Task: estimate the DFT (r2SCAN) result for Ag4AuSn [C2] (under uniaxial strain of -2.4% in the [001] direction).
Answer: largest Ag–ligand distance in the first coordination shell 2.987 Å and average lateral strain 0.973 %